When Hf2ZrTiSe8 in P-42m is calculated with MACE-MPA-0 (machine-learned potential), the volume is 24 Å³ per atom.
We ran PET-OMat-S (machine-learned potential) on orthorhombic magnesium silicon nitride (+1.2% biaxial strain parallel to (010)) and found that its volume is 11 Å³ per atom.